Calculated properties

compound & symmetry & system & method & remark & result \\
\hline
pyrite-type SiN2 & - & B_N, 1 in every 16 substituted & DFT (PBEsol) & doubtful: two programs disagree under PBEsol & maximum site-projected spin moment 0.193 μB \\
Ga2STe2 (100) & Imm2 & 10.3-Å-thick slab & PET-OMAD-S (machine-learned potential) & - & surface energy γ 0.36 J m-2 \\
NbW3CN3 & Cm & - & r²SCAN-L & - & N(E) within ~0.4 eV of EF 0.376 states/eV per atom \\
AlF3 & Pm-3m & Ge substituting for Al, 1 in 16 & DFT-LDA & doubtful: it includes the strain energy of another functional's geometry & ΔE_sub 7.53 eV \\
V6MnIn & Pm-3 & Zn substituting for Mn, 1 in 4 & DFT-LDA & - & N(E) within ~0.4 eV of EF 1.106 states/eV per atom \\
Te4O9 & R-3 & Ag_Te (6-fold site), 1 in every 8 substituted & MS2 & doubtful: it includes the strain energy of another functional's geometry & ΔE_sub 6.89 eV \\
zinc telluride (ZnTe) & R-3m & 2D sheet, 2-layer & DFT-LDA & - & hole effective mass (harmonic mean over directions) 0.218 m_e \\
Al6BP7 & R3m & neutral P vacancy (site 4 of 7), 56-atom cell & RS-DDH & - & calculated E_LUMO − E_HOMO 0.000 eV \\
ordered In0.5Al0.5S & P-1 & - & DFT (PBEsol) & - & length of lattice vector a 5.889 Å; cell parameter along the b axis 6.321 Å; lattice constant c 6.341 Å; calculated density 3.695 g/cm³; average nearest-neighbor distance 2.433 Å; average distance d_avg from Al to the 4 nearest atoms 2.273 Å \\
MgIn2 (10-10) & P-62m & 9.7-Å-thick slab & DFT-LDA & - & work function φ 3.60 eV \\
TaCrB4 (11-20) & P6/mmm & 9.2-Å-thick slab & HSE06 hybrid DFT & doubtful & work function φ 5.17 eV \\
CeY3S6 (010) & P2_1/m & 7.8-Å-thick slab & DFT (PBEsol) & - & surface energy γ 0.86 J m-2 \\